DFT results

r2SCAN run on Y3Mn2Co7 (R-3m, No. 166) finished: field gradient Vzz (Mn) = -4.72 ×10²¹ V/m², field gradient's asymmetry (Mn) = 0.00, quadrupole coupling size (Mn) = 37.7 MHz, highest NQR line (Mn) = 11.3 MHz
r2SCAN run on Sc4PdZn2In (R-3m) finished: field gradient Vzz (Pd) = 4.79 ×10²¹ V/m², field gradient's asymmetry (Pd) = 0.00, quadrupole coupling size (Pd) = 76.4 MHz, highest NQR line (Pd) = 22.9 MHz, field gradient Vzz (Zn) = 0.58 ×10²¹ V/m², field gradient's asymmetry (Zn) = 0.00